{"compound": "ZnIn4P4S", "space_group": "R3m", "method": "PET-OMAD-S (machine-learned potential)", "lowest optical phonon at the zone centre (negative if imaginary) [cm⁻¹]": 37.65}
{"compound": "CoPt3", "space_group": "P4/mmm", "method": "MEAM (force field)", "bulk modulus [GPa]": 256}
{"compound": "In2Se5", "space_group": "P1", "system": "Bi dopant on a Se site (site 4 of 5), site fraction 1/20", "method": "PET-OMAD-S+D3(BJ) (machine-learned potential)", "substitution energy [eV]": 0.36}
{"compound": "YGaSe2", "space_group": "R-3m", "system": "(11-20) slab, film thickness 10.1 Å", "method": "DFT-HSE06", "ionization potential [eV]": 4.22}
{"compound": "In5AlP4Sb2", "space_group": "Pmm2", "system": "neutral Sb antisite on the In site (next to 3 P and 1 Sb), 24-atom supercell", "method": "DD-PBE0", "remark": "doubtful: the step to a band edge, which was taken from another method's bands, may not hold here", "computed widest gap near the Fermi level [eV]": 0.319, "computed gap between filled and empty levels [eV]": 0.319}
{"compound": "BaScAs", "space_group": "P4/nmm", "method": "PET-MAD-S 1.6 (machine-learned potential)", "volume [Å³ per atom]": 32.9}
{"compound": "ZnSnO3 (zinc metastannate)", "space_group": "R32", "system": "neutral interstitial Zn, 40-atom supercell", "experiment": "ZnSnO3 (phase not stated): band gap = 3.5 eV (1e+20 carriers per cm³)", "method": "DFT-HSE06", "computed widest gap near the Fermi level [eV]": 2.461, "computed gap between filled and empty levels [eV]": 0.000}
{"compound": "ZrGeO4 (zirconium germanate)", "space_group": "C2/c", "method": "mBEEF", "computed widest gap near the Fermi level [eV]": 4.534, "computed gap between filled and empty levels [eV]": 4.534}